RPBE ΔSCF on r²SCAN+rVV10 geometries predicts that an F atom (in C4F4; bonded to C; one of 4 alike) of reacted hexafluorobutadiene (split into 2 × F (on Al) and C4F4 (on Al)) on bare Al(111) (coverage 0.91 per nm²) (remark: not checked against measurements; other products may be lower) has a core-level F 1s binding-energy shift (relative to F bonded to C in gaseous C4F6, a weighted mean over 6 such atoms, after adding the adsorbate-free surface's work function) of -4.70 eV. RPBE ΔSCF on r²SCAN+rVV10 geometries gives an F atom (bonded to Al and Ni of the surface; one of 2 alike) of reacted SF4 (split into S (on Al and Ni), 2 × F (on Al and Ni) and 2 × F (on Al)) on bare NiAl(110) (coverage 1.08 per nm²) (remark: not checked against measurements; other products may be lower) a ΔEB(F 1s) + Φ(adsorbate-free surface), relative to the average over 4 F bonded to S in gaseous SF4 of -4.96 eV.